- wurtzite beryllium oxide, H$_{\mathrm{i}}$, charge -1, atom: Be with 4 O at 1.58 to 1.67 Å, 3.2 Å from the defect: PBEsol ΔSCF on r2SCAN geometries (remark: such values missed their lab check, which had only other elements) Be 1s core-level shift relative to the perfect crystal -0.73 eV